Calculated properties

the reaction CH3OH* → CH3O* + H* on Mo(321) precovered with 3.0 (CH3)3CN per nm², 1.67 nm² cell by RPBE//rev-vdW-DF2 (remark: the layer has a lower arrangement that the search missed; the search may have missed a lower arrangement of the layer; any barrier to entering the layer is left out) -> transition-state energy referenced to the vapor-phase reactant 0.44 eV
Se-substituted AlP (F-43m, P-site dopant fraction 6.25%, dopant concentration 1.5×10²¹ cm⁻³), periodic dopants in the neutral charge state, lattice vectors of the r2SCAN-relaxed undoped host, spin-orbit effects omitted by HSE06 on r2SCAN geometries (remark: not checked against measurements) -> VBM energy of the doped crystal relative to the pristine VBM, after alignment at the host cores -0.114 eV, VBM spectral weight 98 %, Se share of the VB edge 2.8 %, shift of the conduction band minimum on doping, referenced to the host atomic cores -0.118 eV, band-unfolding weight of the CBM state 100 %, Se character of the CBM 3.2 %
single Zr atom on suspended single-layer 1T-TiS2 with one V_S in the top face by RPBE on r2SCAN+rVV10 geometries (remark: not checked against measurements; the atom pulls one of the sheet's from its place; assumes that the spin changes freely; a lower state that displaces an atom of the sheet isn't counted) -> permeation barrier across the sheet, referenced to the lowest-energy site 1.17 eV
bare Pt(111), ordered monolayer of the alkyne C14H26 (R-C≡CH → RCC* + ½ H2, R = dodecyl), 3.75 molecules per nm², 1 per cell by rev-vdW-DF2 (remark: not checked against measurements) -> reaction energy per molecule relative to the uncoated surface and gas-phase molecules (negative = favorable) -2.24 eV, monolayer formation energy per unit area from the uncoated surface and the gas (negative if favourable) -8.4 eV/nm², surface work function prior to functionalisation 5.99 eV
H2O2/NH3-mediated oxidation of the Ge-Ge bond of Ge(GeH3)2(OH)-GeH3 (cluster model for Ge) in water, nonconcerted oxidation, 3 additional explicit H₂O, 1 M preformed etchant complex by ωB97M-V/C-PCM//B3LYP-D4 (remark: this method missed its lab check; ωB97M-V's barriers for Ge and SiGe are far above those from measured etch rates) -> effective activation Gibbs energy at 25 °C (maximum rise above the lowest preceding minimum, reactants included) 110.6 kJ mol⁻¹, base-10 logarithm of the per-bond Eyring rate in s⁻¹ at 25 °C and a pre-associated etchant concentration of 1 mol L⁻¹ -6.6
bare CoSi2(111), ending in a Si-Co-Si trilayer, Ga atom (in a molecule with no bond to the surface; bonded to 3 C) of intact adsorbed GaEt3, coverage 0.91 per nm² by PBEsol ΔSCF on r2SCAN+rVV10 geometries (remark: its lab check passed, but had no case like this; its calibration, in a metal, may not carry over; at best metastable, as a reacted form is lower; a charge-transfer final state, so the main line may lie higher) -> Ga 2p3/2 binding energy (referenced to the Fermi level, calibrated to one measured line) 1115.10 eV
bilayer of BiTeBr (Br-Bi-Te from the bottom) on BiTeBr (Te-Bi-Br from the bottom) in AbC AcB stacking, stacking listed bottom to top, anions in uppercase by r2SCAN+rVV10 (remark: not checked against measurements) -> interlayer gap Δz between the interfacial atomic planes 2.984 Å, Δφ (electrostatic potential in vacuum, above minus below) -17.0 mV, interlayer shear mode frequency in the rigid-layer approximation 12.0 cm^-1, rigid-layer LBM frequency 21.6 cm^-1, electrostatic potential offset Δφ of the upper layer relative to the lower (averaged over atomic positions) -17.8 mV, net number of electrons transferred per unit area from the lower layer to the upper layer 0.33 ×10¹² cm⁻²
titanium(III) nitride (Fm-3m), Cr substituting for Ti by optB86b-vdW on r2SCAN geometries (remark: not checked against measurements) -> solution energy of Cr relative to bulk Cr and bulk Ti 2.82 eV
Si-H bond of SiH3-H cleaved by HF with H3O⁺ in water, explicit solvation by 3 extra waters, 1 molar etchant in preassociated form, direct channel, not via an adduct by r2SCAN-D4/SMD//B3LYP-D4 (remark: this method missed its lab check; the change with temperature is unreliable) -> base-10 logarithm of the per-bond Eyring rate in s⁻¹ at 80 °C and a pre-associated etchant concentration of 1 mol L⁻¹ -1.0
pristine wurtzite ZnO(10-10), surface O atom (bonded to 4 Zn; 0.2 Å below the adsorbate-free surface's top heavy atom) beside the adsorbed product of the step Si2Cl6 → SiCl3* + SiCl3* (SiCl3 = trichlorosilyl), coverage 0.75 × 10¹⁴ cm⁻² by r2SCAN on r2SCAN+rVV10 geometries (remark: the product may have lower forms) -> Bader charge on O in the ground state -1.26 e, Bader atomic charge q(O) in the core-hole final state, hole charge counted -0.80 e
amorphous In-Ga-O with In:Ga = 1:2, O atom (bonded to 2 In and 2 Ga; 3.19 Å from the defect) at an O vacancy (charge +2; the missing O was bonded to 2 In and 1 Ga; nearest metals Ga at 2.2 Å, In at 2.5 Å, Ga at 2.5 Å, In at 2.9 Å and In at 3.5 Å) by r²SCAN (remark: such values missed their lab check; a learned potential made the glass) -> ¹⁷O quadrupolar coupling constant C_Q -3.03 MHz, EFG tensor asymmetry 0.70
thermal ALD of CuAl2 on Al-terminated θ-CuAl2(001) from [CuCl]3, then Al(C2H5)3, doses: 10 Pa for 2 s then 100 Pa for 10 s, with 5 s purges by a mean-field microkinetic model on optB88-vdW//rev-vdW-DF2 (worse than guessing on published processes) (remark: this model missed its lab check; growth may be false or begin too cold, as the functionals may put it too far downhill; growth from the precursor alone may be false; saturation is unsure, as dense layers rebuild the surface; unlimited, CVD-like growth from an endless supply of gas, off the film's composition, with solid C favoured; the amount may depend on the film's assumed reach; the cycles swing, perhaps falsely, and their mean is taken) -> net growth per cycle (GPC) of Al at 200 °C 38 atoms/nm²
monoclinic hafnium(IV) oxide, vanadium substituting for Hf, charge -1, spin 1, about C1 symmetry, nucleus: V with 7 O at 2.02 to 2.30 Å, part of the defect and with the most spin by HSE (remark: not checked against measurements) -> vanadium-51 quadrupolar coupling CQ -4.88 MHz, asymmetry parameter of the electric-field-gradient (EFG) tensor 0.84
amorphous indium gallium zinc oxide with an atomic ratio of In:Ga:Zn = 3:2:1, In atom (bonded to 6 O; 3.51 Å from the defect) at an O vacancy holding one H (charge +1; as H on metal; the missing O was bonded to 1 In, 1 Ga and 2 Zn; nearest metals Ga at 1.9 Å, Zn at 2.3 Å, In at 2.5 Å, Zn at 2.6 Å and Ga at 3.2 Å) by LAK on r2SCAN geometries (remark: such values missed their lab check, which had only other elements; a learned potential made the glass; includes a lasting rearrangement of the glass) -> ¹¹⁵In quadrupolar coupling constant C_Q 104 MHz
bimolecular gas-phase exchange SnCl4 + SiF4 → SnCl3F + SiClF3 by PW6B95-D3(BJ)//ωB97X-D3(BJ) (remark: not checked against measurements) -> enthalpy change from reactants to products at 298 K 86.7 kJ mol⁻¹
aqueous reaction Y(OH)2(H2O)-OSi(OH)3 + H3PO4 (Y–O cleavage, Y silicate cluster model), 3 extra explicit H2O, [etchant] = 1 M, incoming ligand coordinates to the metal first by PBE0-D3(BJ)/SMD//B3LYP-D4 (remark: this method missed its lab check; includes the metal's uptake of water; the metal may hold too few waters; forms with a further bridge, which can be much lower, were left out) -> relative Gibbs energy of the post-reaction complex (25 °C, separated reactants as zero) -118.0 kJ mol⁻¹
monoclinic ZrO2 (P21/c), La on Zr's site next to a vacancy of O, charge -2, spin 1/2, on the O site with 3 Zr at a mean 2.09 Å, about C1 symmetry, nucleus: La with 7 O at 2.26 to 3.16 Å, part of the defect, 3.57 Å from the atom with the most spin by HSE (remark: hardly checked against measurements for such a metal; the isotropic part lacks core polarization) -> lanthanum-139 principal hyperfine constant closest to zero 1.77 MHz, principal ¹³⁹La hyperfine coupling of second-largest magnitude -3.51 MHz, largest-magnitude principal value of the ¹³⁹La hyperfine tensor 15.6 MHz
O-deficient, N-doped monoclinic HfO2 (P21/c), 3.12% of anion sites holding N and 1.56% of O sites empty for charge neutrality, in-plane lattice fixed to that of the (111)-oriented polar phase under -2% biaxial strain, own lowest-energy orientation, Hf32O61N2 supercell by r2SCAN+rVV10 (remark: the monoclinic phase is strongly distorted) -> mean of the two in-plane normal stresses (positive in tension) -3.5 GPa
beta-trisilicon tetranitride, Hf-vacancy pair (Hf_Si–Vac_N), 3-fold Si-coordinated N site, mean distance 1.73 Å, total magnetic moment 0 μB for q = +3 and 1 μB for q = +2, metastable configuration for q = +2 by HSE (remark: one charge is never the lowest (negative U); one vibration describes it poorly; such barriers missed their lab check, and real ones can be far lower) -> Marcus-theory energy barrier to electron capture, initial charge +3 1.85 eV, hole capture barrier Eb (classical, CCD, initial charge state q = +2) 0.27 eV, Marcus barrier for hole capture in charge state +2 0.22 eV
bare (10-10) face of AlN, N atom (in C2H6N; bonded to 2 C, and to 2 Al of the surface) of reacted Ta(NMe2)5 (split into C8H24N4Ta (on Al and N) and C2H6N (on Al)), coverage 0.59 × 10¹⁴ cm⁻² by r2SCAN+rVV10 (remark: other products may be lower) -> nitrogen–carbon bond length 1.47 Å, min. N-Al bond length (to surface) 2.04 Å, longest N–Al(surf) bond length 2.20 Å, Δz above the uppermost heavy atom of the adsorbate-free surface 1.6 Å
amorphous indium gallium zinc oxide with an atomic ratio of In:Ga:Zn = 2:1:1, O atom (neighbours Zn at 1.90 Å (which has 3 O), In at 2.11 Å (6 O), In at 2.16 Å (3 O); 2.75 Å from the defect) at an O vacancy with one H 2.3 Å away (charge -1; as H on metal; the missing O was bonded to 1 In, 1 Ga and 1 Zn; the metals nearest to the vacant site are Ga at 1.6 Å, In at 1.8 Å, Zn at 2.6 Å, Zn at 2.9 Å and Ga at 3.4 Å) by HSE06 ΔSCF on r2SCAN geometries (remark: not checked against measurements; a learned potential made the glass; metals trap two of the electrons, and in HSE06 such forms are almost never as stable as charge +1; without the cell's charged background, about 0.2 eV higher per unit of positive charge) -> XPS chemical shift ΔEb of the O 1s level relative to its mean in the defect-free film -0.99 eV
amorphous In-Ga-O with In:Ga = 3:1, In atom (bonded to 6 O at 2.15 to 2.26 Å), quenched, defect-free, sample ID 5 by r²SCAN (remark: such values missed their lab check, which had only other elements; a learned potential made the glass) -> ¹¹⁵In quadrupolar coupling constant C_Q 115 MHz, EFG tensor asymmetry 0.80
(101) surface of α-cristobalite SiO2 with 4.9 Q³ silanols per nm², reaction La-O-H* + ZnEt2 → La-O-ZnEt* + C2H6 (next cycle's ligand exchange; following O-H* + LaCp3 → O-La(C5H5)2* + CpH and then O-La(C5H5)2* + H2O → O-La(C5H5)(OH)* + CpH and then O-La(C5H5)(OH)* + H2O → O-La(OH)2* + CpH; the grafted La is bonded to two O and two OH of the surface), calculated in a cell of 1.63 square nanometers by RPBE//r2SCAN+rVV10 (remark: r2SCAN+rVV10 missed its lab check on barriers; a higher saddle may lie on the way; the starting surface has a lower form) -> relative energy of the TS (separated reactants = 0) 0.04 eV, reverse energy barrier from the product state before desorption 1.53 eV
amorphous Ga-Zn-O with Ga:Zn = 1:1, Ga atom (bonded to 4 O at 1.83 to 1.89 Å) (the highest in coupling of 3 such), quenched, defect-free, sample ID 7 by HSE06 on r2SCAN geometries (remark: such values missed their lab check; a learned potential made the glass) -> ⁷¹Ga quadrupole coupling C_Q (eQV_zz/h) 32.4 MHz